DFT results

Calculations on MgZn2S2Se [P3m1] with PBE yield a mh* (harmonic average over directions) of 0.491 m_0, a Hill shear modulus of 25.05 GPa, a VRH-averaged elastic modulus E of 65.92 GPa, an elastic stiffness coefficient c11 of 98.72 GPa and an elastic stiffness coefficient c12 of 41.05 GPa. Calculations on a thin film exposing the (100) face of vanadium dioxide (about 11 Å thick, with Se for the outermost O) with PBEsol yield an electronic DOS in a window of about ±0.2 eV centered on the Fermi energy of 0.469 states/eV per atom, a spin polarization near EF of 81.36 % and a maximum spin magnetic moment on a single atom of 1.313 Bohr magnetons. With RPBE, we obtain for Bi substituting for Te in PtSTe [P-3m1] (1 in 8) (remark: doubtful: it includes the strain energy of another functional's geometry) a substitutional energy of 0.11 eV. With PBE, we obtain for the (100) surface plane of Mg4PdZn [C2/m] (10.0 Å film) a work function φ of 3.38 eV. Calculations on RbAlHf2O6 [P4/mmm] with LDA yield an electron band mass of 0.48 m_0. Calculations on ZrTiSi2 [P21/m] with LDA yield a cell length a of 5.102 Å, a b of 3.668 Å, a unit cell dimension c of 6.684 Å, a density of 5.185 g cm⁻³, a mean distance to the closest neighbouring atom of 2.512 Å and a ∠(a, c) of the conventional cell of 91.27 deg. Calculations on the (001) surface plane of iron [Fm-3m] (10.2 Å film) with PBEsol yield a mean distance to the closest neighbouring atom of 2.396 Å, a film thickness (nucleus to nucleus) of 9.131 Å and a shortest interatomic contact of 2.350 Å. Calculations on the (110) surface plane of NbNiSi [F-43m] (7.9 Å film) with r2SCAN yield a computed bandgap energy of 0.00 eV. Calculations on the (100) surface plane of HfZr3N4 [Imm2] (7.9 Å film) with PBEsol yield a work function φ of 3.81 eV. Calculations on the neutral V(As) defect (next to 1 Ga and 3 In) in In2GaAs2Sb [P3m1] (24-atom cell, from the pure elements) with RPBE yield a formation energy E_f of 2.25 eV. With revPBE, we obtain for the (110) surface plane of MoGeSi [I4mm] (9.3 Å film) a work function φ of 4.24 eV. Calculations on the (10-10) surface plane of wurtzite magnesium telluride (11.9 Å film) with PBE+D3 (remark: doubtful: it includes the strain energy of another functional's geometry) yield an E_surf of 0.42 J/m2. Calculations on the Al(Fe) defect in tetrataenite (NiFe) (1 in 16) with PBEsol yield a cell length a of 2.479 Å, a unit cell dimension c of 3.525 Å, a ⟨d⟩ from the doped site to its 12 NNs of 2.505 Å and a relative change in volume per atom of 0.551 %. Calculations on MoCSi [I4mm] with r2SCAN yield a cell length a of 2.955 Å and a unit cell dimension c of 8.622 Å. Calculations on AuYS2 [P3m1] with PBEsol0 yield a computed bandgap energy of 1.44 eV. With PBEsol, we obtain for the neutral Vac(Nb) defect in VTaNbC3 [P3m1] (24-atom cell) an electronic DOS in a window of about ±0.4 eV centered on the Fermi energy of 0.343 states/eV per atom. With BLYP, we obtain for the (0001) surface plane of β-silicon nitride (5.8 Å film) an electron affinity χ of 3.51 eV. In experiments on Si3N4 (amorphous), the electron affinity is 2 eV. With r2SCAN+rVV10, we obtain for the neutral V(Na) defect in sodium hydride [I4/mmm] (under +0.5% of biaxial strain in the (001) plane, 32-atom cell) a computed maximum gap around the Fermi energy of 4.166 eV and a computed gap between the highest occupied and lowest unoccupied levels of 0.000 eV. Calculations on GeSnO4 [Cmmm] with LDA yield a cell volume per atom of 10.8 Å³ per atom. Calculations on the Pd(Sn) defect (site 2 of 3) in HfSn3O8 [Pmmm] (1 in 6) with r2SCAN yield a cell length a of 3.198 Å, a b of 6.704 Å, a unit cell dimension c of 6.738 Å, a ⟨d⟩ from the doped site to its 6 NNs of 2.021 Å and a relative change in volume per atom of -1.520 %. With PBEsol, we obtain for the (110) surface plane of chalcopyrite magnesium silicon nitride [I-42d] (4.9 Å film) a valence band maximum below the vacuum level of 5.06 eV. With rev-vdW-DF2, we obtain for a free-standing 2D crystal of germanium carbide [Imm2] (1 layer) (remark: doubtful) a cleavage energy of 0.23 J/m2. With optB88-vdW, we obtain for the (010) surface plane of Ti5Nb [Cm] (5.7 Å film) an electronic DOS in a window of about ±0.2 eV centered on the Fermi energy of 1.668 states/eV per atom. With revPBE+D3(BJ), we obtain for rock-salt zinc oxide a computed bandgap energy of 0.92 eV. When ZnO (hexagonal) is measured, the band gap is 3.2 eV (300 K, direct).